DFT results

| compound | symmetry | system | theory | remark | result |
|---|---|---|---|---|---|
| gas-phase dissociative electron attachment e⁻ + GaMe2(CF3) → GaMe(CF3) + CH3⁻ | - | - | r2SCAN-D4//ωB97X-D3(BJ) | not checked against measurements | thermochemical threshold energy at 0 K 3.15 eV |
| intermediate in the aqueous oxidation of the Si-H bond of Si(OSiH3)(SiH3)2-H (a cluster model of silicon's native oxide) by H2O2 | - | 3 further explicit waters, etchant at 1 mol/L, multistep oxidation; at this point: adduct | B3LYP-D4/C-PCM | - | Si-H distance (bond to the leaving group) 1.493 Å |
| reaction Al(N(CH3)2)(iPr-amd)* → Al(iPr-amd)* + N(CH3)2* on Al/Ni-terminated NiAl(110) | - | iPr-amd: N,N'-diisopropylacetamidinate | RPBE//rev-vdW-DF2 | this method puts whole depositions too far uphill | reaction energy (each species adsorbed separately) 0.46 eV |
| gas-phase dissociative ionization e⁻ + ScMe2(OH) → ScMe2 + OH⁺ + 2 e⁻ | - | - | B2GP-PLYP-D3(BJ)//ωB97X-D3(BJ) | not checked against measurements | thermochemical threshold energy at 0 K 18.51 eV |
| In1 P1 | - | tin on the indium site, charge +1, atom: P with 1 Sn at 2.53 Å and 3 In at 2.60 Å, 2.5 Å from the defect | r2SCAN ΔSCF | such values missed their lab check, which had only other elements; one k-point can split like atoms by about 0.3 eV | core-level P 2p binding-energy shift (relative to the perfect crystal) 0.59 eV; initial-state part of the P 2p shift (relative to the perfect crystal) 0.61 eV; final-state (screening) part of the P 2p shift (relative to the perfect crystal) -0.02 eV |
| wurtzite Zn0.67Mg0.33O with Be on 8.33% of the cation sites | - | stress-free, one quasi-random Zn28Mg16Be4O48 cell, single domain | r2SCAN+rVV10 | - | clamped-ion piezoelectric constant e33 -0.47 C/m²; internal-strain part of the piezoelectric constant e33 1.94 C/m²; clamped-ion elastic constant C33 305 GPa |
| H-terminated Si(100)-(2×1), one H per surface dimer atom | - | reaction Si-H* + HfCl4 → Si-HfCl3* + HCl, 10 Pa gas pressure, 1.18 nm² cell | transition-state theory on r2SCAN+rVV10 | this method missed its lab check on sticking probabilities; with estimated vibrations | log10 of the net rate per site in s⁻¹, ignoring competing reactions (150 °C) -15.9; log10 of the net rate per site in s⁻¹, ignoring competing reactions (250 °C) -13.0; log10 of the net rate per site in s⁻¹, ignoring competing reactions (350 °C) -10.9; log10 of the net rate per site in s⁻¹, ignoring competing reactions (450 °C) -9.4 |
| gas-phase ion-pair formation e⁻ + HfF4(OMe2) → HfF4⁻ + Me2O⁺ + e⁻ | - | - | PBE0-D3(BJ)//ωB97X-D3(BJ) | not checked against measurements | thermochemical threshold energy at 0 K 10.00 eV |
| AlN(10-10), with one NH2 on each top Al and one H on each top N | - | band of the symmetric N-H stretch of NH2 bonded to Al (one mode per cell) at the reacting site after the step N-H* + Hf(NEtMe)4 → N-Hf(NEtMe)3* + HNEtMe, 0.9 nm² cell | r2SCAN+rVV10 | the product may have lower forms | mean length of the stretching bonds 1.013 Å |
| amorphous Ta2O5 with 4.7 OH per 100 Å² of surface | - | reaction O-[C4H12NSi]* + MoCl5 → O-MoCl4* + [C4H12NSi]Cl at a full inhibitor layer of bis(dimethylamino)dimethylsilane (bound by SiMe2(NMe2)2 + H* → SiC4H12N* + C2H7N; 3.1 per nm²), less one molecule per cell,, simulation cell cross-section 1.27 nm² | rev-vdW-DF2//r2SCAN+rVV10 | not checked against measurements; an unconfirmed saddle; one patch of a glass that a learned potential made; other bonds change too; the slab has a lower form | transition-state energy (relative to the separated reactants) 0.79 eV |
| Mg | I4/mmm | - | RPBE | not checked against measurements; the lattice has imaginary phonons at 295 K in one or more functionals | Fermi surface area summed over both spins 35.5 Å⁻²; mean Fermi velocity 12.4 ×10⁵ m/s; density of states at the Fermi level 0.435 states/(eV atom) |
| NH2 adsorbed on Ru(0001), with a quarter layer of O in hcp hollows (2×2) | - | coverage 0.99 per nm², intact | r2SCAN+rVV10 | - | shortest bond from adsorbate N to surface Ru 2.07 Å; largest change in N-H bond length on adsorption -0.010 Å |